Calculated properties

At the PBEsol+D3(BJ) level, SiGeO4 (C2/c, no. 15) (remark: doubtful: it includes the strain energy of another functional's geometry) shows an E_mix (ref. SiO2 and GeO2, both C2/c) of 20.49 meV per atom.